First-principles data

| Crystal | System | Theory | Remark | Result |
|---|---|---|---|---|
| substrate-free film of 6 cation layers cut parallel to (101̄0) from a wurtzite-type GaN crystal (P63mc) | 2x1 cell, bare film, Sc-doped at 1 Ga sites, cell area 33 Å², dopants in the 2nd cation layer | LDA on r²SCAN+rVV10 geometries | not checked against measurements | solution energy (taking up rock-salt ScN and giving off wurtzite GaN) 1.072 eV per Sc; change on doping in the vacuum-level step (face near the dopants minus far face) -0.20 eV |
| substrate-free film of 7 cation layers cut parallel to (0001) from a wurtzite-type AlN crystal (P63mc) | 2×2 surface cell, positive face with 3 OH⁻ added, negative face with 3 H⁺ added, 1 Sc replacing Al per 33 Å² cell, located in the middle layers | PBEsol on r²SCAN+rVV10 geometries | not checked against measurements | solution energy (taking up rock-salt ScN and giving off wurtzite AlN) 1.429 eV per Sc |